DFT results

compound	system	theory	remark	initial-state O 1s binding energy relative to the average for oxygen in the defect-free film [eV]	defect-induced initial-state shift in the O 1s binding energy of the same atom [eV]
amorphous InGaZnO4 (cooled at 270 K/ps)	O atom (bonded to 2 Ga and 2 Zn; 2.70 Å from the defect) at an O vacancy (charge +2; the missing O was bonded to 1 In, 1 Ga and 2 Zn; nearest metals Ga at 2.2 Å, In at 2.4 Å, Zn at 2.7 Å, Zn at 2.9 Å and Ga at 3.3 Å)	r2SCAN meta-GGA	not checked against measurements; a learned potential made the glass; without the cell's charged background, about 0.2 eV higher per unit of positive charge; with the core hole its sign may differ	1.11	0.26
amorphous InGaZnO_x (In/Ga/Zn molar ratio 5/1/6)	O atom (bonded to 1 In and 3 Zn; 3.91 Å from the defect) at an O vacancy holding one H (charge +1; as H on metal; the missing O was bonded to 2 In and 2 Zn; nearest metals Zn at 2.2 Å, In at 2.2 Å, Zn at 2.6 Å, Zn at 2.6 Å and In at 2.7 Å)	r2SCAN meta-GGA	not checked against measurements; a learned potential made the glass; without the cell's charged background, about 0.2 eV higher per unit of positive charge; with the core hole its sign may differ	0.36	0.21